Calculations on Au₂CoSn (F4̄3m) with PBEsol yield a lowest optical phonon at the zone centre (negative if imaginary) of 92.73 cm⁻¹. With HSE06+D3(BJ), we obtain for C₁₀H₈N₂S (P1̄) a calculated band gap of 4.07 eV. Calculations on MnGa2S2Se2 (P1) with MN15-L yield a magnetic moment of 0.71 μB per atom. Calculations on TiMn₄In (F4̄3m) with PBEsol yield an elastic constant C44 of 40.90 GPa, a largest spin moment on one atom of 0.468 μB, a Poisson's ratio (Hill average) of 0.389, a longitudinal speed of sound in a polycrystal of 5.701 km/s, a transverse speed of sound in a polycrystal of 2.429 km/s and an elastic Debye temperature of 350.4 K. Calculations on Cu₃ScAl₂Se₆ (C2) with r²SCAN+D3(BJ) yield a calculated band gap of 1.71 eV. Calculations on SrPbF₆ (R3̄) with DD-PBE0 yield a calculated band gap of 6.78 eV. Calculations on Hf3NbSe7Te (P3m1) with TM (remark: doubtful: it includes the strain energy of another functional's geometry) yield a formation energy of -1.20 eV per atom. Calculations on SrFeAlSe4 (P4/nbm) (at 3 GPa) with M06-SX yield a largest spin moment on one atom of 3.914 μB. Calculations on Tl2FeSe2 (Ibam) with PBEsol (remark: not the ground state; doubtful: it relaxed to a cell whose proportions differ from the given one's by over 8%) yield a lowest optical phonon at the zone centre (negative if imaginary) of 28.76 cm⁻¹. With LDA, we obtain for Ti2WMoS8 (Imm2) a density of states within about 0.4 eV of the Fermi level of 0.278 states/eV per atom. Calculations on C4Br6 (C2/m) with r²SCAN+rVV10 yield a calculated smallest direct gap of 3.418 eV. With revTPSS, we obtain for MoPSb (Cmc2₁) a density of states within about 0.2 eV of the Fermi level of 0.216 states/eV per atom.